Simulation summary

## tetragonal CoTaTe (P4/nmm, No. 129)
r2SCAN+rVV10 results
atomic volume: 19.8 Å³/atom

## MgTiF6 (R-3)
r2SCAN meta-GGA results
atomic volume: 13.2 Å³/atom

## monoclinic GaPd$_2$Sn (P2$_1$, No. 4)
r2SCAN meta-GGA results
atomic volume: 16.7 Å³/atom

## cubic BiCsF$_6$ (F$\bar{4}$3m, No. 216)
r2SCAN meta-GGA results
calculated E$_g$^dir: 4.28 eV

## cubic Cu$_3$Dy$_3$Sb$_4$ (I$\bar{4}$3d, No. 220)
DFT (PBE) results
remark: 4f levels left out
calculated E$_g$^dir: 0.41 eV

## RbSrPt4 (Cmmm)
DFT-LDA results
atomic volume: 21.6 Å³/atom

## tetragonal Bi$_2$KNaSr$_2$ (I$\bar{4}$2d, No. 122)
DFT (PBE) results
atomic volume: 42.6 Å³/atom

## tetragonal C$_2$Re$_2$Si (I4/mmm, No. 139)
r2SCAN meta-GGA results
density ρ: 13.14 g cm⁻³
ΔE vs. competing phases: 742 meV per atom
cohesive energy per atom: 6.42 eV per atom
electronic density of states at the Fermi level N(E$_F$): 0.23 per eV per atom

## β-ClNZr
r2SCAN+D3 results
net magnetization: 0.00 Bohr magnetons per atom

## BeMnO2 (I-42d), double counting: following, kelvin: 600
PBEsol+DMFT at 600 K results
smaller of the magnetic-ion shares of the valence and conduction band edge states in DMFT, taken as 0 when no gap exists or a wide band sets it: 0.0 %

## Ni2FeSbO6 (R-3)
r2SCAN+U results
atomic volume: 10.5 Å³/atom

## InCrF3 (P3121)
r2SCAN+rVV10 results
E$_f$: -2.32 eV per atom

## monoclinic AsOsTe (P2$_1$/c, No. 14)
HSE06 with spin-orbit coupling results
calculated band gap: 1.82 eV

## Mn12Ge4N3 (P4/m)
r2SCAN meta-GGA results
E$_f$: -0.34 eV per atom

## PtSbF8 (P-1)
r2SCAN meta-GGA results
E$_f$: -1.92 eV per atom

## EuTeS3 (R3c)
r2SCAN+rVV10 results
remark: the magnetic order is undecided
net magnetization: 1.40 Bohr magnetons per atom